Calculated properties

* AgAl<sub>4</sub> (R-3m, #166), (10-11) surface, 7.5 Å thick layer: GGA-PBEsol surface energy per unit area 1.02 J/m^2
* Sn<sub>2</sub>Si<sub>5</sub>Ge<sub>7</sub> (Imm2, #44), Va<sub>Ge</sub><sup>0</sup> defect (site 2 of 4), supercell size: 28 atoms, reference: pure elements: GGA-PBEsol E<sub>form</sub> 1.73 eV